compound	space group	functional	calculated band gap [eV]
BaCaMgAs2	No. 36	hybrid DFT (HSE06)	1.2